Simulation summary

[r2SCAN+rVV10] bare W(110), reaction Mo(PhEt)2 → C16H19Mo* + H* (by C-H scission; Mo(PhEt)2 = bis(ethylbenzene)molybdenum) at a full inhibitor layer of aniline (bound by aniline → C6H6N* + ½ H2; 2.0 per nm²), 1.48 nm² cell: Bader charge of the reacting W atom at the transition state = 0.25 e, Bader charge of the reacting C atom at the transition state = -0.29 e, Bader charge of the reacting H atom at the transition state = -0.12 e